Calculated properties

Formula, Symmetry, Case, Functional, Remark, Result
AlH₂(NH₃)(g) dissociating to AlH₂(g) and NH₃(g), -, -, r2SCAN-D4//ωB97X-D3(BJ), not checked against measurements, "bond strength (BDE, 0 K) 1.03 eV"
3C-SiC (space group F-43m) doped with 3.0×10²¹ cm⁻³ Bi occupying 6.25% of the Si sites, -, "host at its undoped r2SCAN lattice constants, with an ordered array of neutral impurities", r2SCAN, the same calculation in HSE06 missed its lab check, "optical effective mass change with SOC relative to the value without SOC (undoped host, rigid bands, equal electron count) 0.0 %"
"SiH3(NMe2) adsorbed on bare NiSi(010), in the setting Pnma, whose b is the shortest axis", -, "molecular adsorption, coverage 0.89 nm⁻²", vdW-DF2, "not checked against measurements; the thin slab distorts; the surface is metastable, as it has a lower form", E_ad (negative values indicate attraction to the surface) -0.37 eV
gas-phase dissociative electron attachment e⁻ + dmbd → CH3C(CH2)CCH2⁻ + CH3, -, "parent molecule: 2,3-dimethyl-1,3-butadiene", r2SCAN-D4//ωB97X-D3(BJ), not checked against measurements, thermochemical threshold at 0 K 2.85 eV
TiCl₄ on the Si-terminated (021) facet of TiSi₂ in the C49 structure (axis convention a < c < b), -, -, rev-vdW-DF2, this method missed its lab check, "adsorption energy, with more negative values meaning stronger binding -0.44 eV; formation energy with Ti(s), HCl(g) and H₂(g) as reference states -5.24 eV"
oxygen vacancy near the interface of a HfO₂/SiO₂ bilayer on (001)-oriented Si₀.₇₅Ge₀.₂₅ strained to the lattice parameter of Si, -, "0.3 Å into the Si0.75Ge0.25 from interface 1, the upper (001) face of Si0.75Ge0.25 against SiO2, total charge 0, reaction: Si-Si + NH3 → Si-NH2 + H-Si", HISS + transition-state theory with a kT/h prefactor, one path at one site in one model; not checked against measurements, "log10 k_f (k_f in s⁻¹, ZPE-corrected) at 125 °C -35.6; log10 k_f (k_f in s⁻¹, ZPE-corrected) at 400 °C -15.6; log10 k_−1 (k_−1 in s⁻¹, reverse step, ZPE-corrected) at 125 °C -5.9; log10 k_−1 (k_−1 in s⁻¹, reverse step, ZPE-corrected) at 400 °C 2.0"
In₂O₃ with an amorphous structure, -, "O atom (bonded to 4 In at 2.10 to 2.22 Å), pristine, quenched model 3", HSE06 on r2SCAN geometries, such values missed their lab check; a learned potential made the glass, ¹⁷O C_Q 1.99 MHz
Ni3Si, Pm-3m, "superlattice extrinsic stacking fault on (111), with a shift of 1/3[-1-12] on each of two neighbouring planes", r2SCAN, this method missed its lab check, planar fault energy 436 mJ/m²
"calcium- and tin-codoped wurtzite AlN, with 8.33% and 8.33% of cation sites occupied, respectively", -, "fully relaxed, single Al₄₀Ca₄Sn₄N₄₈ SQS", LDA, the same calculation in r2SCAN+rVV10 missed its lab check, electronic dielectric constant in the basal plane 4.88; ε∞ (E ∥ c) 5.12
InGaZnO₄ with an amorphous structure, -, "O atom (bonded to 2 In and 1 Ga; 3.49 Å from the defect) at interstitial H (charge +1; as a hydroxyl; nearest metals Zn at 2.5 Å, Zn at 2.5 Å, In at 2.6 Å, In at 2.8 Å and In at 3.1 Å)", r2SCAN, such values missed their lab check; a learned potential made the glass; includes a lasting rearrangement of the glass, ¹⁷O C_Q 6.15 MHz; quadrupolar asymmetry parameter η_Q 0.55
the aqueous cleavage of the Si-N bond of Si(NH2)3-N(SiH3)2 (a cluster model of silicon nitride) by water (helped by H2SO4), -, "3 further explicit waters, etchant at 1 mol/L, its parts already together, associative path", LC-ωPBE-D3(BJ)/SMD//B3LYP-D4, "this method missed its lab check; probably overstates the barrier, as another protonated group would leave first; ωB97M-V's Si-N barriers are far below those from measured etch rates", "Gibbs free energy barrier at 25 °C (largest rise from the reactants or any preceding minimum, including off-path minima) 92.8 kJ/mol; log10 of the reaction rate per bond in 1/s from the Eyring equation at 25 °C with the preassociated etchant complex at 1 M -3.5"
a-In-Zn-O (cation ratio In:Zn = 1:3), -, "In atom (bonded to 5 O at 2.10 to 2.18 Å), pristine, quenched model 3", HSE06 on r2SCAN geometries, "such values missed their lab check, which had only other elements; a learned potential made the glass", QCC C_Q for In-115 219 MHz
MoO(NH2)Cl4 adsorbed on Mo/N-terminated β-Mo2N(001), -, -, optB88-vdW//rev-vdW-DF2, "the same calculation in rev-vdW-DF2 missed its lab check; some starts fell apart, so it may be short-lived", "formation energy referenced to solid Mo and gas-phase HCl, NH₃, H₂O and H₂ -6.81 eV"
bixbyite O₃Y₂, -, "point defect La(Y), lattice site of multiplicity 8 and Wyckoff letter a, bonded to 6 O, bond lengths averaging 2.28 Å", r2SCAN with HSE06 band edges, -, highest stable defect charge state 0.00 e
"Y–Gd co-doped polar o-phase ZrO₂ (Pca2_1) with Y on 6.25% and Gd on 6.25% of cation sites, compensated by vacancies on 3.12% of O sites", -, "σ = 0, Zr₂₈Y₂Gd₂O₆₂ SQS (one configuration), monodomain, direction 1 = longest axis, direction 3 = +P defined from the fluorite structure", r2SCAN, not checked against measurements; a more distorted form of the stress-free polar phase is lower, elastic stiffness constant C11 323 GPa; elastic stiffness constant C22 359 GPa; elastic stiffness constant C33 373 GPa; elastic stiffness constant C23 131 GPa; elastic stiffness constant C13 111 GPa; elastic stiffness constant C12 133 GPa
near-interface N_O plus F in an a-Al₂O₃/a-InGaZnO₄ stack, -, "in the amorphous InGaZnO₄, 6.5 Å away from interface 1", HSE06, one site in one model; one charge is only metastable; the glass itself may hold the carrier; includes a wider rearrangement of the stack; this method missed its lab check, (0/-1) charge transition level above the VBM of amorphous InGaZnO₄ 2.92 eV
gas-phase reaction Ga(hfac) → Ga + hfac, -, hfac: hexafluoroacetylacetonato, ωB97M-V//PBE0-D3(BJ), not checked against measurements, enthalpy of bond dissociation at 298 K 442.1 kJ/mol; Gibbs free energy change of the reaction at 298 K and 1 bar 399 kJ/mol; Gibbs free energy change of the reaction at 500 K and 1 bar 368 kJ/mol; Gibbs free energy change of the reaction at 700 K and 1 bar 337 kJ/mol
gaseous SbMe2(iPr), -, -, PBE0-D3(BJ), -, minimum Sb-C distance from the central atom to a ligand 2.158 angstrom; longest Sb–C distance from central atom to ligand 2.180 angstrom; IAO partial charge of the central Sb atom 0.70 e; QTAIM charge on the central Sb 1.05 e
amorphous HfO₂ surface bearing 6.7 OH groups per nm², -, "2,2,6,6-tetramethyl-3,5-heptanedione (enol) adsorbed, at a gas pressure of 10 Pa, in a 2.39 nm² simulation cell", transition-state theory on optB88-vdW//r2SCAN+rVV10, not checked against measurements; one patch of a glass that a learned potential made, "log10 of the equilibrium fractional coverage by the intact molecule at 250 °C, ignoring reactions 0.0"
Mo(110) bearing 3.6 terrace F per nm², -, "etch step *MoF2 + *F → MoF3(g) (the Mo is an adatom, and takes F from the terrace), surface unit cell of 1.12 nm²", r2SCAN+rVV10, not checked against measurements; the open-shell product is less sure, E_rxn to the isolated products 4.89 eV
α-quartz SiO2, P3221, "Fe on Si's site, charge 0, spin 2, about C2 symmetry, nucleus: Si with 4 O at 1.61 to 1.62 Å, 3.13 Å from the atom with the most spin, mean of 2 alike", PBEsol on HSE06 geometries, -, integrated spin magnetization in the atom's Voronoi volume 0.017 electrons
a-InGaZnO (In:Ga:Zn = 2:3:1) with one O atom replaced by N, -, "mean over sites, Fermi level at the conduction band minimum, against ½N₂ and ½O₂", HISS, "a learned potential made the glass; not checked against measurements, and a related check on crystals missed; a single hole may be bound too weakly", formation energy of the defect in the 0 charge state 4.84 eV
HfO₂ on (0001) GaN, -, model's 4 Hf atoms bonded to five O and one N in the amorphous HfO2 in a stack, PBEsol on HSE06 geometries, atoms' shifts narrowly missed their lab check; one small model of the interface; the frozen core made Hf's shifts 21% too large in test molecules, average initial-state binding-energy shift ΔE_B of the Hf 4f level from its mean in the interior of the amorphous HfO₂ -0.02 eV; min. initial-state Hf 4f CLS (vs. a-HfO₂ interior average) -0.28 eV; upper end of the range of initial-state Hf 4f binding-energy shifts from the average line inside the a-HfO₂ 0.47 eV
β-Si₃N₄(0001) surface terminated with 6.0 NH₂ and 6.0 NH per nm², -, "band of the antisymmetric C-H stretch of CH3 bonded to Si (4 modes per cell) at the reacting site after the step N-H* + SiMe3Cl → N-SiMe2Cl* + CH4, 1.5 nm² supercell", r2SCAN+rVV10, such values missed their lab check in r2SCAN+rVV10; the product may have lower forms, lowest harmonic normal-mode frequency within the band 3094 1/cm; position of the band's highest-lying mode in the harmonic approximation 3115 1/cm